Computed values

Task: estimate the r²SCAN result for GaAs (F-43m) at a substitutional Zr doping level of 3.4×10²⁰ cm⁻³ (Ga-site dopant fraction x = 1.56%) (periodic charge-neutral doping, pristine r2SCAN lattice constants) (remark: not checked against measurements).
Answer: calculated E_g(strained) − E_g(unstrained) for the dopant-induced lattice strain alone -0.043 eV

Task: estimate the r²SCAN result for the 3C polytype of SiC (F-43m) with vanadium substituting for 6.25% of the silicon at a dopant density of 3.0×10²¹ cm⁻³ (periodic dopant array, charge state q = 0, cell fixed to the undoped r2SCAN lattice, local symmetry -42m) (remark: not checked against measurements; another form is close in energy, and other methods may prefer it).
Answer: calculated E_g(strained) − E_g(unstrained) for the dopant-induced lattice strain alone 0.008 eV

Q: What does r²SCAN give for GaSb (F-43m) at a substitutional Zn doping level of 2.7×10²⁰ cm⁻³ (Ga-site dopant fraction x = 1.56%) (host at its undoped r2SCAN+rVV10 lattice constants, with regularly spaced neutral dopants) (remark: not checked against measurements)?
A: The calculated E_g(strained) − E_g(unstrained) for the dopant-induced lattice strain alone is 0.007 eV.